Calculated properties

| formula | space group | case | functional | ε⊥ (normal to the (0001) plane) [%] |
|---|---|---|---|---|
| GaIn6As6Sb | R3m | +3.6% (0001) biaxial strain | r2SCAN | -1.944 |